Computed values

amorphous phase of InGaZnO4 (3 K/ps quench), O atom (bonded to 2 Ga and 1 Zn; 2.96 Å from the defect) at interstitial H (charge -1; as H on metal; nearest metals Zn at 1.6 Å, In at 1.8 Å, In at 3.4 Å, In at 3.4 Å and Zn at 3.4 Å) by HSE06 on r²SCAN geometries (remark: such values missed their lab check; a learned potential made the glass; usually not the lowest form at this charge; includes a lasting rearrangement of the glass) → ¹⁷O quadrupole coupling C_Q (eQV_zz/h) -3.65 MHz